Task: estimate the DFT (PBE) result for CuGaBTe4 (space group I-4).
Answer: density of electronic states g(E) within roughly 0.2 eV on either side of the Fermi level 0.395 states/eV per atom

Q: What does DFT (PBE) give for BiCoS$_3$ (space group P4mm, tetragonal)?
A: The density of electronic states g(E) within roughly 0.2 eV on either side of the Fermi level is 0.790 states/eV per atom.

Q: What does DFT-LDA give for SbBN2 (space group P-6m2) (on the lattice of AlBN2)?
A: The density of electronic states g(E) within roughly 0.2 eV on either side of the Fermi level is 0.443 states/eV per atom and the mean Fermi velocity ⟨v$_F$⟩ is 5.319 10⁵ m/s.

Task: estimate the PBE+rVV10L result for HfNbGe$_4$ (space group F222, orthorhombic).
Answer: density of electronic states g(E) within roughly 0.2 eV on either side of the Fermi level 0.319 states/eV per atom

Q: What does DFT (PBEsol) give for RuFe$_3$Sn$_4$ (space group R3, rhombohedral)?
A: The density of electronic states g(E) within roughly 0.2 eV on either side of the Fermi level is 0.954 states/eV per atom, the spin polarization ratio near the Fermi energy is -67.52 % and the largest local magnetic moment (spin contribution) is 1.635 Bohr magnetons.

Task: estimate the DFT (PBE) result for MoRu3 (space group P63/mmc) (-1.5% biaxial strain in the (0001) plane).
Answer: density of electronic states g(E) within roughly 0.2 eV on either side of the Fermi level 0.946 states/eV per atom, strain energy 13.26 meV per atom and direction-averaged in-plane stress σ$_{ip}$ (positive for tension) -10.04 GPa

Task: estimate the DFT (PBEsol) result for TaZn$_2$ (space group Cmmm, orthorhombic) (-0.8% uniaxial strain along [001]).
Answer: density of electronic states g(E) within roughly 0.2 eV on either side of the Fermi level 0.295 states/eV per atom, strain energy 0.530 meV per atom and axial stress under uniaxial loading (tensile positive) -0.940 GPa

Task: estimate the AM05 result for CuSe (copper(II) selenide) (space group P4$_2$/mmc, tetragonal).
Answer: density of electronic states g(E) within roughly 0.2 eV on either side of the Fermi level 0.337 states/eV per atom and mean Fermi velocity ⟨v$_F$⟩ 7.652 10⁵ m/s

Q: What does MS2 give for SrPd$_2$Sb$_2$ (space group I4/mmm, tetragonal) (on the lattice of SrPd2Ge2)?
A: The density of electronic states g(E) within roughly 0.2 eV on either side of the Fermi level is 0.313 states/eV per atom.

Q: What does AM05 give for La$_2$NiGeO$_6$ (space group P4/mmm, tetragonal)?
A: The density of electronic states g(E) within roughly 0.2 eV on either side of the Fermi level is 0.139 states/eV per atom and the spin polarization ratio near the Fermi energy is -20.94 %.

Task: estimate the optB86b-vdW result for CdSnSSe (space group Amm2) (at 6 GPa).
Answer: density of electronic states g(E) within roughly 0.2 eV on either side of the Fermi level 0.231 states/eV per atom and mean Fermi velocity ⟨v$_F$⟩ 4.888 10⁵ m/s

Task: estimate the DFT (PBE) result for PtNiS$_2$ (space group Pmmm, orthorhombic) (+3% biaxial strain in the (001) plane) (remark: doubtful).
Answer: density of electronic states g(E) within roughly 0.2 eV on either side of the Fermi level 0.130 states/eV per atom and mean Fermi velocity ⟨v$_F$⟩ 2.171 10⁵ m/s